DFT results

At the transition-state theory on HSE06-D3(BJ)//r²SCAN+rVV10 with a ωB97M-V cluster correction level, the etch step (*O)(*Si)(*SiF)SiF + HF(g) → (*O)(*Si)SiF2 + *SiHF (HF breaking the Si-Si dimer bond; O inserted in one of its back bonds) on Si(100)-(2×1), with one F on each dimer atom (1.18 nm² cell) (remark: r2SCAN+rVV10 missed its lab check on barriers) shows a common logarithm of the rate in s⁻¹ per empty site for crossing the barrier from the gas at 1 Torr and 25 °C of -19.0, a common logarithm of the rate in s⁻¹ per empty site for crossing the barrier from the gas at 1 Torr and 250 °C of -9.5, a common logarithm of the rate in s⁻¹ per empty site for crossing the barrier from the gas at 1 Torr and 600 °C of -4.3, a base-10 logarithm of the first-order rate constant in s⁻¹ for reaction of the adsorbed reactant at 25 °C of -15.0, a base-10 logarithm of the first-order rate constant in s⁻¹ for reaction of the adsorbed reactant at 250 °C of -3.5 and a base-10 logarithm of the first-order rate constant in s⁻¹ for reaction of the adsorbed reactant at 600 °C of 2.6. At the CCSD(T)//ωB97X-D3(BJ) level, gaseous H2NO (name: aminoxyl radical) (remark: not checked against measurements) shows an IP_vert of 9.31 eV, an adiabatic ionisation energy of 9.04 eV, an adiabatic EA of 0.21 eV and a vertical detachment energy of the anion of 0.72 eV. According to scalar-relativistic r²SCAN, an isolated system of one neutral antimony atom and one neutral tungsten atom (lowest-energy electronic state found) has an energy difference ΔE between the second-lowest and lowest electronic configurations found at a separation of 0.4 Å of 0.21 eV, an energy difference ΔE between the second-lowest and lowest electronic configurations found at a separation of 1.2 Å of 0.62 eV, an energy difference ΔE between the second-lowest and lowest electronic configurations found at a separation of 1.3 Å of 0.40 eV, an energy difference ΔE between the second-lowest and lowest electronic configurations found at a separation of 1.4 Å of 0.93 eV, an energy difference ΔE between the second-lowest and lowest electronic configurations found at a separation of 1.5 Å of 0.42 eV and an energy difference ΔE between the second-lowest and lowest electronic configurations found at a separation of 1.6 Å of 0.99 eV. At the B2GP-PLYP-D3(BJ)//ωB97X-D3(BJ) level, the gas-phase dissociation SiMeF2 → SiF2 + CH3 (remark: not checked against measurements) shows a bond dissociation energy at 0 K of 1.79 eV.